DFT results

[r2SCAN] fcc Cu, -2% uniaxial strain along [001]: resistivity times mean free path, ρλ (in the basal plane) = 6.524 10⁻¹⁶ Ω m², resistivity times mean free path, ρλ (along c) = 6.615 10⁻¹⁶ Ω m², energy relative to the unstrained cell = 0.517 meV/atom, uniaxial stress, positive in tension = -1.062 GPa
[r2SCAN] Y2ScAg3O6 in C2/m (remark: without LO-TO splitting): highest zone-center phonon frequency = 620 cm-1
[LDA] TeAsBr in P63mc (remark: doubtful): mean electronic relative permittivity = 15.14, long-wavelength refractive index (mean over directions) = 3.891
[HISS+SOC] Hf4CN in Cmmm: density of states within about 0.2 eV of the Fermi level = 0.316 states/eV per atom
[PET-OMAD-S+D3(BJ) (machine-learned potential)] Al3NP2 in C222: volume = 16.1 Å³/atom
[PBEsol] Mn2Ni3Cu in P4/mmm: volume = 10.9 Å³/atom
[r2SCAN] NiSn in P63/mmc, -1.5% uniaxial strain along [0001]: mean transverse strain = 0.485 %
[SevenNet-l3i5 (machine-learned potential)] Pb3CdS4 in Pmmm: shear modulus (Hill average) = 25.01 GPa, Young's modulus (Hill average) = 65.66 GPa, Poisson's ratio (Hill average) = 0.313, longitudinal speed of sound in a polycrystal = 3.616 km/s, transverse speed of sound in a polycrystal = 1.887 km/s, elastic Debye temperature = 213.6 K